{"formula": "polar orthorhombic Hf₀.₅Zr₀.₅O₂ (space group 29) with cation-site Ba at 6.25% and compensating O vacancies on 3.12% of the O sublattice", "case": "coherent with the (001) plane of the polar phase at +2% biaxial strain, in its own most stable orientation, one SQS supercell (Hf₁₅Zr₁₅Ba₂O₆₂)", "xc": "GGA-PBEsol", "remark": "not checked against measurements", "minimum pseudocubic lattice parameter [Å]": 4.990, "intermediate edge length of the pseudocubic cell [Å]": 5.134, "longest pseudocubic lattice parameter [Å]": 5.392}
{"formula": "tetragonal polymorph of Hf₀.₅Zr₀.₅O₂ (P42/nmc) with 3.12% of its cation sites taken by Ca and 6.25% by Ta", "case": "unstressed, disorder represented by a single Zr₁₅Hf₁₄Ta₂CaO₆₄ quasirandom cell", "xc": "LDA", "remark": "not checked against measurements; the tetragonal cell is distorted, and is tetragonal only on average", "minimum pseudocubic lattice parameter [Å]": 5.039, "intermediate edge length of the pseudocubic cell [Å]": 5.049, "longest pseudocubic lattice parameter [Å]": 5.096}